- amorphous phase of InGaZnO4 (270 K/ps quench), O atom (bonded to 2 In, 1 Ga and 1 Zn; to 1 In, 1 Ga and 1 Zn without the defect; 3.74 Å from the defect) at an O vacancy holding two H (charge +2; as one H on metal and a hydroxyl; the missing O was bonded to 3 Zn; nearest metals Zn at 1.8 Å, Zn at 2.2 Å, Zn at 2.5 Å, Zn at 3.2 Å and In at 3.7 Å): LAK on r²SCAN geometries (remark: such values missed their lab check; a learned potential made the glass) NQCC C_Q for ¹⁷O 1.81 MHz
- clean rutile TiO2(110) surface after O → 2 F exchange at 2.6 O sites per nm², reaction O(surface) + F2(g) → 2 F(surface) + 1/2 O2(g), 1.15 nm² surface cell: rev-vdW-DF2//r²SCAN+rVV10 (remark: not checked against measurements; sensitive to the slab's thickness) mean reaction energy between zero coverage and this coverage -4.61 eV
- single Co atom on freestanding 1H-WS2 monolayer with an S divacancy formed by removing the top and bottom S atoms of one column: RPBE on r²SCAN+rVV10 geometries (remark: not checked against measurements) barrier to cross the sheet from its landing position 2.80 eV
- (0001) face of beta-Si3N4 carrying 6.0 NH2 sites and 6.0 NH sites per nm², band of the symmetric N-H stretch of NH2 bonded to Hf and Si (one mode per cell) at the reacting site after the step N-H* + Hf(NEtMe)4 → N-Hf(NEtMe)3* + HNEtMe, cell area 1.5 nm²: r²SCAN+rVV10 (remark: not checked against measurements; the product may have lower forms) IIR per cell (E ⊥ surface) 0.0 km/mol